DFT results

InGaSe2 (P-6m2) was studied in r2SCAN+D3(BJ)-ATM, where its volume equals 27.2 Å³ per atom.